[LAK on r2SCAN geometries] InGaZnO4 in a low-density amorphous state at 5.53 g/cm³, 24 Ga atoms, pristine structure from quench run 4 (remark: such values missed their lab check; a learned potential made the glass): site-averaged absolute value of C_Q for ⁷¹Ga (all Ga sites) = 14.5 MHz, ⁷¹Ga QCC C_Q (mean magnitude over the 22 atoms with oxygen coordination number 4) = 15.2 MHz
[r2SCAN+rVV10] ZrO2:Dy (Pca2₁, 6.25% cation-site substitution, 1.56% of O sites vacant for charge balance), stress-free, Zr30Dy2O63 SQS supercell, one configuration (remark: not checked against measurements): a = 5.283 Å, b-axis length = 5.077 Å, unit-cell parameter c = 5.112 Å
[vdW-DF2] SiH2(NEt2)2 adsorbed on bare Cu(111), non-dissociative adsorption, θ = 0.67 nm⁻²: shortest adsorbate–surface H–Cu distance = 1.91 Å
[HSE06 ΔSCF on r2SCAN+rVV10 geometries] gaseous (cyclopentadienyl)tris(dimethylamido)titanium (TiCp(NMe2)3), Ti atom (bonded to 3 N and 5 C), molecule in isolation (remark: its calibration, in a metal, may not carry over; less sure for a transition metal in a compound): Ti 2p3/2 photoelectron peak position on a vacuum-referenced binding-energy scale calibrated with one experimental line = 460.65 eV
[transition-state theory on r2SCAN+rVV10] Si(111) capped by a monolayer of Cl, one on each topmost Si, etch step (*Si)3SiCl + HF(g) → (*Si)2SiClF + *SiH (HF breaking the Si-Si back bond), simulation cell with a 1.15 nm² cross-section parallel to the surface (remark: this method missed its lab check on barriers; a higher saddle may lie on the way; other bonds change too): base-10 logarithm of the forward rate per unoccupied site in s⁻¹, from the gas at 1 Torr, 25 °C = -31.0, base-10 logarithm of the forward rate per unoccupied site in s⁻¹, from the gas at 1 Torr, 250 °C = -16.6, base-10 logarithm of the forward rate per unoccupied site in s⁻¹, from the gas at 1 Torr, 600 °C = -8.8, log10 of the rate constant (s⁻¹) from the adsorbed state at 25 °C = -25.2, log10 of the rate constant (s⁻¹) from the adsorbed state at 250 °C = -9.9
[r2SCAN+rVV10] amorphous SiOCN with 11 at.% H (Si40O40N18C10H14 model), reaction Si-N + HF → Si-F + H-N of one molecule with one Si-N bond, at one 1.72 Å bond picked as typical, with the attacked Si bonded to 2 O and 2 N, and the leaving N to 3 Si at angles of 118° and 118° to the bond, before the molecule comes (remark: the glass is a bond-switching model): Bader charge on the attacked Si atom = 3.19 e, Bader effective charge of the departing N atom = -2.34 e
[DFT-HSE06] O vacancy near the interface of orthorhombic Hf0.5Zr0.5O2(100) on amorphous SiO2, 5.0 Å into the amorphous SiO2 from interface 1, total charge 0, reaction: Si-Si + H2O → Si-OH + H-Si (remark: one path at one site in one model; may include a change elsewhere in the stack; the products have a lower arrangement; not checked against measurements): final-state energy relative to the isolated neutral site and gas-phase H2O = -1.23 eV
[rev-vdW-DF2] Si-substitutional Sn in freestanding ML MoSi2N4 (remark: an unsure charge correction; such values missed their lab check): (1−/2−) level relative to the valence band maximum = 1.51 eV, (1−/2−) level's depth below the conduction band minimum = 0.25 eV, vacuum-aligned ε(-1/-2) = -4.07 eV
[HSE06 + transition-state theory with a kT/h prefactor] an O vacancy near the interface of amorphous Al2O3 on amorphous SiO2, 1.2 Å into the amorphous Al2O3 from interface 1, total charge +2, reaction: H in the O vacancy + H on a nearby anion → the vacancy + H2 (remark: one path at one site in one model; more than one step, with one saddle converged; not checked against measurements): log10(k_rev/s⁻¹) with zero-point energy correction at 125 °C = 6.7, log10(k_rev/s⁻¹) with zero-point energy correction at 400 °C = 9.5
[r2SCAN-D4//ωB97X-D3(BJ)] gas-phase dissociative ionization e⁻ + SiH2Et → SiHEt + H⁺ + 2 e⁻ (remark: not checked against measurements): 0 K thermochemical threshold energy = 16.70 eV
[HISS] corundum (Al2O3), Cr substituting for Al (Cr_Al), spin state with total moment 4 μB for defect charge -1 and 5 μB for defect charge -2 (remark: such values missed their lab check): Franck–Condon energy E_FC in final charge state -1, from the ground-state geometry of initial charge state -2 = 1.88 eV, S (q = -1, from the q = -2 geometry) = 41, effective mode energy in charge state -1, one-dimensional -1/-2 configuration coordinate = 39 meV, Franck–Condon energy E_FC in final charge state -2, from the ground-state geometry of initial charge state -1 = 1.88 eV, S (q = -2, from the q = -1 geometry) = 51, effective mode energy in charge state -2, one-dimensional -1/-2 configuration coordinate = 32 meV
[scalar-relativistic r2SCAN] isolated Nb⁰–Au⁰ atom pair, lowest electronic state identified: HOMO eigenvalue at an interatomic distance of 0.35 Å = -3.33 eV, HOMO eigenvalue at an interatomic distance of 0.4 Å = -2.35 eV, HOMO eigenvalue at an interatomic distance of 0.45 Å = -2.57 eV, HOMO eigenvalue at an interatomic distance of 0.5 Å = -3.01 eV, HOMO eigenvalue at an interatomic distance of 0.6 Å = -3.16 eV, HOMO eigenvalue at an interatomic distance of 0.7 Å = -3.55 eV
[r2SCAN+rVV10//rev-vdW-DF2] reaction Si2H6* + I* → SiH3SiH2* + HI* on Si-terminated ZrSi2(021) (axes c < a < b) (remark: not checked against measurements; a pose with a barely broken bond is lower): reaction energy with each species adsorbed separately = 0.64 eV
[DFT-PBEsol] 5-atom molybdenum nucleus on clean θ-TaN(0001) (Ta-terminated), most favorable stacked or standing-up configuration: minimum Mo-Mo interatomic distance in the cluster = 2.28 Å, minimum distance to surface Ta atoms = 2.54 Å, net Bader charge of the cluster = -0.87 e, net Hirshfeld spin moment of the cluster = 0.0 Bohr magnetons, adhesion energy from a single-point free-cluster reference at the supported geometry (positive if bound) = 16.79 eV
[DFT-r2SCAN] α-quartz SiO2 (space group P3221, #154), N-H pair (N_O–H_i), charge 0, C1 symmetry, local vibrational mode: the highest of 3, mainly a stretch of N-H: fractional contribution of the defect's hydrogen atom to the kinetic energy of the mode = 0.94, fractional contribution of the defect's nitrogen atom to the kinetic energy of the mode = 0.06, angle of the mode eigenvector to the crystallographic c axis at the defect's hydrogen atom = 84 degrees
[DFT-PBEsol] the asymmetric 64° grain boundary (7 -5 10)/(3 -1 22) in C11b MoSi2 (remark: not checked against measurements): grain boundary energy per unit area = 2.35 J/m²
[DFT-r2SCAN] diamond-cubic Ge (space group Fd-3m), Li migration by the interstitial mechanism, path: the lowest for long-range travel, charge +1 (remark: this method missed its lab check): migration barrier at a hydrostatic volumetric strain of -1.5% = 0.486 eV, migration barrier at a hydrostatic volumetric strain of +1.5% = 0.446 eV, migration energy at -2% biaxial strain in the (001) plane for the most favorable orientation = 0.501 eV, migration energy at +2% biaxial strain in the (001) plane for the most favorable orientation = 0.431 eV, migration energy at -1% strain under uniaxial stress along [110], most favorable orientation = 0.465 eV, migration energy at +1% strain under uniaxial stress along [110], most favorable orientation = 0.449 eV
[LAK with a full core hole on r2SCAN geometries] amorphous indium gallium zinc oxide with an atomic ratio of In:Ga:Zn = 4:2:3, O atom (of a hydroxyl; neighbours Zn at 1.89 Å (which has 4 O), Zn at 1.93 Å (4 O); H at 0.977 Å; 0.98 Å from the defect) at interstitial H (charge +1; as a hydroxyl; nearest metals Zn at 2.4 Å, Zn at 2.5 Å, Zn at 2.6 Å, In at 2.8 Å and In at 3.6 Å) (remark: such values missed their lab check; a learned potential made the glass; includes a lasting rearrangement of the glass): change in oxygen K-edge X-ray absorption onset energy from that of the same atom without the defect = 2.09 eV, ΔE_centroid (O K-edge XAS, relative to the same atom without the defect) = 1.03 eV
[DFT-PBEsol] L12 ScAl3, Ni substituting for Sc (Ni_Sc) (remark: not checked against measurements): formation energy change ΔE_form for a -1.5% hydrostatic change in cell volume = -42 meV, formation energy change ΔE_form for a +1.5% hydrostatic change in cell volume = 37 meV, strain-induced change in formation energy for the most favourable defect orientation, (001) biaxial strain of -2% = -209 meV, strain-induced change in formation energy for the most favourable defect orientation, (001) biaxial strain of +2% = 3 meV, formation energy at -1% strain under [100] uniaxial stress relative to the unstrained crystal, energetically most favourable orientation = -40 meV, formation energy at +1% strain under [100] uniaxial stress relative to the unstrained crystal, energetically most favourable orientation = -26 meV
[rev-vdW-DF2] CH3C/Co(0001), 0.85 nm² of surface per periodic cell: eΦ at an adsorbate coverage of 5.9 per nm² = 3.80 eV, q_Bader per adsorbate (average, 5.9 nm⁻²) = -0.42 e, eΦ at an adsorbate coverage of 7.1 per nm² = 3.67 eV, q_Bader per adsorbate (average, 7.1 nm⁻²) = -0.43 e, eΦ at an adsorbate coverage of 8.2 per nm² = 3.56 eV, q_Bader per adsorbate (average, 8.2 nm⁻²) = -0.42 e
[DFT-r2SCAN] amorphous indium gallium zinc oxide with an atomic ratio of In:Ga:Zn = 3:1:2, O atom (bonded to 4 In; 2.63 Å from the defect) at an O vacancy (charge 0; the missing O was bonded to 2 In and 1 Ga; nearest metals In at 1.5 Å, In at 1.6 Å, Ga at 2.9 Å, Ga at 3.1 Å and In at 3.4 Å) (remark: not checked against measurements; a learned potential made the glass; it may ionize in a larger cell; includes a lasting rearrangement of the glass; with the core hole its sign may differ): O 1s BE shift (initial state only) vs. mean O BE of the defect-free film = -0.34 eV, initial-state O 1s core-level binding energy shift relative to the same atom in the defect-free structure = -0.33 eV
[HSE06+rVV10 on r2SCAN+rVV10 geometries] one Ir atom on free-standing monolayer 1H-MoS2 with three empty S columns about one ring (remark: the same calculation in r2SCAN+rVV10 missed its lab check; may not be converged): energy at the penetration transition state, referenced to the free atom = -6.11 eV, energy relative to an adatom on the pristine sheet at the transition state for passing through = -3.08 eV
[r2SCAN + Landauer transport] Ru substituting for Al at the Σ3 (112)[1-10] symmetric tilt grain boundary in CsCl-type NiAl, 4.98 at/nm² of solute (remark: this method missed its lab check on pure metals' clean boundaries; a lower, rearranged form isn't counted; the solute changed the boundary's structure; may not be converged): solute contribution to the specific grain boundary resistance = 0.732 fΩ m², ASR (area-specific resistance) = 1.02 fΩ m², electron reflection coefficient R (mean) = 51.7 %, Landauer conductance per unit cross-sectional area = 0.5056 ×10¹⁵ S/m²
[r2SCAN+rVV10] bare (110) surface of rutile TiO2, etch step COF2(g) → COF (on 1 O) + F (on 1 Ti) (COF2 breaking its C-F bond), simulation cell with a 1.15 nm² cross-section parallel to the surface (remark: not checked against measurements; sensitive to the slab's thickness): intrinsic barrier from the adsorbed state = 0.74 eV, E_TS relative to the separated reactants = -0.01 eV, barrier height for the reverse reaction = 1.84 eV, effective barrier, defined as the largest rise from any state to a later state = 0.74 eV
[ωB97M-V/SMD//B3LYP-D4] the second transition state in the aqueous cleavage of the Si-N bond of Si(SiH3)(NH2)2-NHSiH3 (a cluster model of silicon-rich nitride) by HF, 3 further explicit waters, etchant at 1 mol/L, associative path; at this point: 2 H transfers: Si-N Wiberg bond order (bond to the leaving group) = 0.83, intrinsic atomic orbital (IAO) charge on the Si center = 1.42 e, IAO-derived partial atomic charge on the N being displaced = -1.17 e
[PBE0-D3(BJ) on r2SCAN+rVV10 geometries] a-Si:H with 10 at.% H (H12Si108 model), one H2O molecule, migration bottleneck of one amorphous cell, 8 Si in the ring, nearest atom of the unperturbed glass 1.77 Å from the centre, shortest contact O···Si = 1.91 Å (remark: not checked against measurements; a learned potential made the glass; bonds of the glass change; for the intact gas, which may also react with the glass; a lower path may be missing): E_TS − E_gas for permeation (TS: highest point of the easiest path through the glass, gas: free-gas reference state) = 2.72 eV, overall diffusion barrier along the optimal minimum-energy path (MEP) through the glass, referenced to the lowest-energy site = 3.26 eV
[RPBE//rev-vdW-DF2] SiH2(ads) → SiH(ads) + H(ads) on the Ru(10-11) surface: E_a from the adsorbed reactant = 0.05 eV
[DFT-r2SCAN] amorphous Ga2O3, Ga atom (neighbours O at 1.87, 1.93 and 1.96 Å; nearest metal Ga at 3.16 Å; 1.71 Å from the defect) with the most spin in its sphere at an O vacancy (charge +1; the missing O was bonded to 3 Ga; nearest metals Ga at 1.7 Å, Ga at 2.5 Å, Ga at 2.6 Å, Ga at 3.6 Å and Ga at 3.6 Å) (remark: not checked against measurements; a learned potential made the glass; this method's Ga and In couplings were 30 to 70% too small in two measured radicals; the isotropic part lacks core polarization; this form is never the stable one in HSE06): isotropic hyperfine coupling a_iso of gallium-69 = 4381 MHz, ⁶⁹Ga principal hyperfine coupling (smallest in magnitude) = 4305 MHz, intermediate-magnitude principal component of the gallium-69 hyperfine interaction = 4306 MHz, largest-magnitude ⁶⁹Ga A-tensor principal component = 4534 MHz
[ωB97X-D3(BJ)] gaseous In(OEt)3, name: triethoxoindium: E_ZPE = 5.745 eV
[r2SCAN-D4//ωB97X-D3(BJ)] the gas-phase dissociation GaH(OEt) → Ga(OEt) + H (remark: not checked against measurements): bond cleavage energy at 0 K = 1.20 eV
[harmonic transition-state theory on r2SCAN+rVV10//rev-vdW-DF2] loss of a C atom from CNH* to the Al-terminated Al3Ti(110) surface, leaving NH* + C* (remark: the same calculation in rev-vdW-DF2 missed its lab check on barriers): log10 of the forward rate constant in s⁻¹ at 200 °C = 7.4, log10 of the forward rate constant in s⁻¹ at 300 °C = 8.4, log10 of the forward rate constant in s⁻¹ at 400 °C = 9.1, base-10 logarithm of the per-site reverse rate constant in s⁻¹ at 300 °C and unit coverages = -0.1
[LAK on r2SCAN geometries] amorphous In-Ga mixed oxide with a molar In-to-Ga ratio of 3:1, O atom (bonded to 4 In at 2.11 to 2.32 Å), pristine structure from quench run 4 (remark: such values missed their lab check; a learned potential made the glass): ¹⁷O quadrupole coupling constant (C_Q) = -1.49 MHz